## YInSe3 (R3m), 2D slab, 2-layer slab
r2SCAN+D3(BJ) results
energy of cleavage: 0.51 J m-2